Calculated properties

Crystal	System	Functional	Remark	Result
amorphous-phase Ga2O3	O atom (bonded to 3 Ga; 2.72 Å from the defect) at interstitial H (charge -1; as H on metal; nearest metals Ga at 1.5 Å, Ga at 2.2 Å, Ga at 2.7 Å, Ga at 2.8 Å and Ga at 2.9 Å)	LAK on r2SCAN geometries	such values missed their lab check; a learned potential made the glass; usually not the lowest form at this charge	¹⁷O quadrupole coupling constant (C_Q) 6.06 MHz
vitreous SrTiO3	reaction Ti-O + H2 → Ti-H + H-O of one molecule with one Ti-O bond, one typical site, d(Ti–O) = 1.99 Å, ∠Ti–O–X = 86°, 97° and 101° to this bond, attacked Ti coordination 5 O, leaving O coordination 2 Ti + 2 Sr	r2SCAN on r2SCAN+rVV10 geometries	not checked against measurements; a learned potential made the glass; the search is unsure in glasses with a metal	energy of the molecular precursor state relative to the gas-phase molecule plus the empty glass 0.62 eV
gaseous CrCp(CO)(NO)⁻	doublet, anion of: carbonyl(cyclopentadienyl)(nitrosyl)chromium	ωB97X-D3(BJ)	-	vibrational zero-point energy 2.704 eV
near-interface V_O plus F for Al2O3 on In-terminated InP(001)	0.1 Å into the amorphous Al2O3 from interface 1, the upper cation-terminated (001) face of InP against Al2O3	HSE06 hybrid DFT	one site in one model; includes a wider rearrangement of the stack; a lower structure may be missing; not checked against measurements	E_bind(F) (relative to the isolated atom, ε_F at the VBM of InP, positive if exothermic) 6.25 eV
pristine NiSi(010) in the Pnma setting with b as the smallest lattice parameter	Cr atom (bonded to 6 C) of intact adsorbed Cr(CO)6, θ = 0.89 nm⁻²	PBEsol ΔSCF on r2SCAN+rVV10 geometries	its lab check passed, but had no case like this; the thin slab distorts; the surface is metastable, as it has a lower form; its calibration, in a metal, may not carry over; at best metastable, as a reacted form is lower; less sure for a transition metal in a compound	Cr 2p3/2 binding energy (referenced to the Fermi level, calibrated to one measured line) 574.46 eV
dicobalt hexacarbonyl tert-butylacetylene adsorbed on fluorinated bixbyite Y2O3(111), with 3.1 bridging F per nm²	molecular adsorption, coverage 0.52 nm⁻²	r2SCAN+rVV10	a bond of the surface opens	net QTAIM charge of the adsorbate -0.43 e; vacuum-level change caused by the adsorbate 0.75 eV
SiN:H (Si-rich, amorphous, H content 13 at.%, model Si52N56H16)	one Ar atom, at one cell's bottleneck, in a ring of 6 Si and 4 N atoms, centred 1.06 Å from the nearest atom of the undisturbed glass, closest contact Ar to H 2.13 Å	rev-vdW-DF2 on r2SCAN+rVV10 geometries	not checked against measurements; the glass is a bond-switching model	energy barrier for permeation from the gas phase to the highest saddle point on the most favourable path through the glass 5.31 eV; E_TS − E_min for diffusion (TS: highest point of the easiest path through the glass, min: lowest-energy site) 4.90 eV
N-on-O substitutional defect near the amorphous SiO2/amorphous InGaZnO4 heterointerface	0.8 Å into the amorphous InGaZnO4 from interface 1, at a site bonded to 1 Ga + 1 In + 1 Si, Fermi level at the VBM of amorphous InGaZnO4, against N2 molecules and O2 molecules	HISS	one site in one model; includes a wider rearrangement of the stack; not converged with the cell's size; not checked against measurements	E_form(q = +3) -2.93 eV; E_form(q = +2) 0.02 eV
(110)-oriented silicon passivated with one hydrogen atom on each topmost atom	ordered monolayer of the alkene C10H20 (Si-H* + R-CH=CH2 → Si-CH2CH2R*, R = octyl), 4.79 × 10¹⁴ molecules/cm², 2 per cell	rev-vdW-DF2	this kind of calculation missed its lab check; such tilts were far too large	average tilt of the tails away from the perpendicular to the surface 30.5 deg
Hf0.75Zr0.25O2:Ba (Pca2₁, 6.25% cation-site substitution, 3.12% of O sites vacant for charge balance)	stress-free, one Hf23Zr7Ba2O62 SQS, homogeneous ferroelectric reversal, oxygen shifting across the cation planes via the Pbcm phase	r2SCAN meta-GGA	not checked against measurements	switching barrier E_b 138.9 meV per formula unit; energy of the polarization-reversed state with respect to the starting state, for a fixed dopant arrangement -3.3 meV per formula unit; ½ΔP on switching, c-axis component 62.2 μC/cm²
perovskite CaTiO3 with 4 Ca replaced by Sr and 4 Ti by Zr in a supercell of 8 formula units	single SQS, zero stress, space group P1	r2SCAN+rVV10	not checked against measurements	average Ca–ligand bond length 2.458 angstrom; shortest bond distance involving calcium 2.294 angstrom; effective number of nearest neighbors around Ca 6.7; max. Ca displacement from ideal site 0.58 angstrom; average Sr–ligand bond length 2.681 angstrom; shortest bond distance involving strontium 2.447 angstrom
hydroxylated anatase TiO2(001), with 4.7 terminal OH per nm²	intact adsorbed BuOH, coverage 0.78 per nm²	r2SCAN on r2SCAN+rVV10 geometries	the real surface's full reconstruction is left out	vacuum level with the adsorbate relative to that of the adsorbate-free surface -0.63 eV
amorphous In-Ga-O with In:Ga = 3:1	In atom (neighbours O at 2.08, 2.13, 2.14 and 2.16 Å; H at 1.85 Å; nearest metal In at 3.26 Å; 1.85 Å from the defect) at an O vacancy holding one H (charge +1; as H on metal; the missing O was bonded to 4 In; nearest metals In at 1.9 Å, In at 2.3 Å, In at 2.6 Å, In at 2.8 Å and In at 3.3 Å)	LAK on r2SCAN geometries	such values missed their lab check, which had only other elements; a learned potential made the glass	¹¹⁵In quadrupolar coupling constant C_Q 204 MHz; quadrupolar asymmetry 0.60
decomposition CH2OH* → CH2* + OH* on θ-CuAl2(101) with Al/Cu termination	-	harmonic transition-state theory on RPBE//rev-vdW-DF2	-	log10 k_fwd (s⁻¹) at 200 °C 8.2; log10 k_fwd (s⁻¹) at 300 °C 9.2; log10 k_fwd (s⁻¹) at 400 °C 9.9; log₁₀(k_−1/s⁻¹), reverse step, per site with θ = 1 for each reacting adsorbate, T = 300 °C -1.5
SiF2I* → SiFI* + F* on the Si-terminated Mo5Si3(110) surface	-	harmonic transition-state theory on RPBE//rev-vdW-DF2	-	log10 k_fwd (s⁻¹) at 200 °C 7.2; log10 k_fwd (s⁻¹) at 300 °C 8.1; log10 k_fwd (s⁻¹) at 400 °C 8.8; log₁₀(k_−1/s⁻¹), reverse step, per site with θ = 1 for each reacting adsorbate, T = 300 °C 7.4
amorphous La2Si2O7	reaction La-O + HBr → La-Br + H-O of one molecule with one La-O bond, at one 2.4 Å bond picked for a low transition state, with the attacked La bonded to 9 O, and the leaving O to 1 Si and 2 La at angles of 103° and 134° to the bond	PBE0-D3(BJ) on r2SCAN+rVV10 geometries	a learned potential made the glass	calculated E_g (Γ point, unreacted cell without the molecule) 6.68 eV